First-principles data

Calculations on Ta2VSe2S4 in C2/m with r2SCAN+rVV10 yield a heat of formation of -1.11 eV per atom.
Calculations on the (201) surface of Ni5B2 in C2/c (no spin) with DFT-PBEsol yield a work function Φ of 5.11 eV.
Calculations on Y2Pd4Zn3 (130) in Cmce with DFT-r2SCAN yield a work function Φ of 3.72 eV.
Calculations on Ba3ZnO4 in R-3c with derived from a search for surface states (r2SCAN) yield a surface band gap as a percentage of the bulk gap at the semi-local level of 84 %.
With DFT-r2SCAN, we obtain for TaMoN in P4/nmm a crystal density of 13.06 g/cc, an energy above the convex hull of competing phases of 19 meV atom⁻¹, a cohesive energy of the solid of 7.01 eV per atom and a Fermi-level density of states of 0.23 per eV per atom.
Calculations on AgZnInTe3 in C2221 with r2SCAN+rVV10 yield a crystal density of 5.88 g/cc, an energy above the convex hull of competing phases of 10 meV atom⁻¹ and a cohesive energy of the solid of 2.89 eV per atom.
Calculations on MoGeAs in C2/m with DFT-r2SCAN yield a shear modulus of 102 GPa and a Young's modulus (Y) of 250 GPa.
With r2SCAN+rVV10, we obtain for YB2C2 in P4/mbm a mean atomic volume of 10.1 Å3/atom.